tetragonal dilithium cyanamide (No. 139) by HSE06@PBE → calculated Eg^dir 4.830 eV
monoclinic HfZr2PdNi3P4 (No. 6) by r2SCAN meta-GGA → P-site bond distance averaged over the first neighbor shell 2.521 angstrom
rhombohedral ordered MgZr0.5Ti0.5O3 (No. 146), biaxially strained by -2.4% in the (11-20) plane by r2SCAN meta-GGA → lattice parameter c 27.32 angstrom, density ρ 4.490 g/cm³, average nearest-neighbor distance ⟨dNN⟩ 1.950 angstrom, smallest first-neighbour distance of oxygen 1.859 angstrom, longest center-to-vertex distance in the O coordination polyhedron 2.222 angstrom, strain perpendicular to the (11-20) plane 1.797 %
rock-salt gallium mononitride (No. 225), biaxially strained by -1.5% in the (110) plane by GGA-PBEsol → strain energy Es 7.324 meV/atom, mean in-plane stress (negative in compression) -8.495 GPa
trigonal Co2Ga2Se5 (No. 164), 3 GPa by HSE06 hybrid DFT → spin polarisation in the vicinity of the Fermi level 100 %, largest local magnetic moment (spin contribution) 1.375 Bohr magnetons
GeCl2F (I4/mmm) by GW (G₀W₀@HSE06) → calculated band-gap energy 3.20 eV
tetragonal calcium indium oxide (No. 139) by SevenNet-0 (machine-learned potential) → average volume per atom 13.5 Å^3/atom
Pt8AgAu (P2/m) by GGA-PBEsol → average volume per atom 15.3 Å^3/atom